The (013) surface of FeNiP in Pnma was studied in r2SCAN, where its surface energy σ equals 1.60 J/m². Within r2SCAN, MgSnI4 in #164 is found to have a ΔHf of -0.86 eV per atom. Cs2Ru8Ir4Al7Ge3Si2 in #139 was studied in r2SCAN+rVV10, where its V/N equals 16.2 Å3/atom. Within HSEsol, ZnBe3Te4 in #215 is found to have a theoretical energy gap of 2.58 eV.